Calculated properties

With r2SCAN+rVV10, we obtain for the (10-10) surface of SiC [P63/mmc] (5.0 Å film) a VBM depth below vacuum of 5.99 eV. As measured, SiC (cubic, F-43m) has an ionisation energy of 7 eV (photoemission threshold).